DFT results

Ge2 Pt1 (P-1), neutral platinum vacancy (V<sub>Pt</sub>), 36-atom cell, Ge-rich; DFT (PBEsol); formation enthalpy 1.63 eV
Ti3Ir (Immm), neutral Ir vacancy, 36-atom cell, Ti-rich; PET-OMat-S (machine-learned potential); formation enthalpy 1.18 eV
Al3 La1 O12 Sr3 Ta1 (Amm2), neutral strontium vacancy (V<sub>Sr</sub>) (site 1 of 2), 40-atom cell, from the pure elements; DFT (PBEsol); formation enthalpy 8.82 eV
Ni5 Si3 (P6<sub>3</sub>/mcm), neutral nickel vacancy (V<sub>Ni</sub>) (5-fold site), 32-atom cell, Ni-rich; hybrid DFT (HSE06) (remark: doubtful: it includes the strain energy of another functional's geometry); formation enthalpy 1.34 eV
Al4HfZr2C6 (R3m), neutral C vacancy (site 4 of 6), 52-atom cell, from the pure elements; DFT (PBEsol); formation enthalpy 1.68 eV
Ti2NbB4 (Immm), neutral B vacancy (3-fold site), 35-atom cell, from the pure elements; r²SCAN+rVV10; formation enthalpy 2.94 eV
In2Ga2S3Se3 (R3), neutral S-on-Se antisite, 40-atom cell, from the pure elements; hybrid DFT (HSE06) (remark: doubtful: it includes the strain energy of another functional's geometry); formation enthalpy -0.22 eV
Fe7 Ni1 (R-3m), neutral iron vacancy (V<sub>Fe</sub>) (site 2 of 4), 32-atom cell, Fe-rich; r²SCAN+rVV10 (remark: doubtful: it includes the strain energy of another functional's geometry); formation enthalpy 1.72 eV
Au3 Hf1 Na1 Te4 (P-43m), neutral sodium vacancy (V<sub>Na</sub>), 36-atom cell, from the pure elements; DFT (PBEsol); formation enthalpy 1.27 eV
Hf1 K2 Pb1 Se4 (P2/m), neutral interstitial selenium (Se<sub>i</sub>), 32-atom cell, from the pure elements; DFT (PBEsol); formation enthalpy 0.70 eV
BaYAgS2Se (Cmcm), neutral Se vacancy, 36-atom cell, from the pure elements; r²SCAN+rVV10; formation enthalpy 2.62 eV
Au1 Sn1 Zr6 (Pm-3), neutral zirconium vacancy (V<sub>Zr</sub>), 32-atom cell, from the pure elements; hybrid DFT (HSE06) (remark: doubtful: it includes the strain energy of another functional's geometry); formation enthalpy 2.60 eV
Cr1 P1 Ta1 (P31m), neutral chromium vacancy (V<sub>Cr</sub>), 27-atom cell, from the pure elements; SevenNet-l3i5 (machine-learned potential); formation enthalpy 0.64 eV
Co1 Nb1 P1 (P31m), neutral phosphorus vacancy (V<sub>P</sub>) (9-fold site), 27-atom cell, from the pure elements; hybrid DFT (HSE06) (remark: doubtful: it includes the strain energy of another functional's geometry); formation enthalpy 2.83 eV
In4P3Sb (Pmm2), neutral P vacancy (site 2 of 2), 32-atom cell, from the pure elements; PET-OMat-S (machine-learned potential); formation enthalpy 1.96 eV
N2 Si1 Zn1 (R3m), neutral interstitial silicon (Si<sub>i</sub>), 28-atom cell, from the pure elements; rVV10 (remark: doubtful: a label or description may not fit the structure that was computed); formation enthalpy 2.96 eV